Within RPBE on rescaled r2SCAN geometries, a free-standing 1.56 nm diameter [111] nanowire of cubic IrAl [Pm-3m] (74 atoms/cell, cell formula Al37Ir37) is found to have a Fermi-level DOS per atom of 0.464 states/(eV atom).
Within LDA on PBEsol geometries, randomly placed Pt atoms on Ni sites in orthorhombic nickel monosilicide [Pnma] (c = 6.2/100 per lattice site, or 12% relative to Ni sites only) is found to have a Fermi-level DOS per atom of 0.28 states/(eV atom).